Within DFT (r2SCAN), an indium vacancy complexed with a nitrogen-on-oxygen substitution (V_In–N_O) in Ga1 In1 O4 Zn1 in P2/m, #10 (an ordered alloy) is found to have a (+/0) thermodynamic transition level above the valence band edge of 1.25 eV and a (0/3-) thermodynamic transition level above the valence band edge of 1.52 eV.